Simulation summary

## SrZn2Sn2 [I4/mmm]
r2SCAN results
permittivity at 633 nm (ε1): -2.1
permittivity at 633 nm (ε2): 20

## MgGa6 [P4/nbm]
r2SCAN results
permittivity at 633 nm (ε1): -27
permittivity at 633 nm (ε2): 48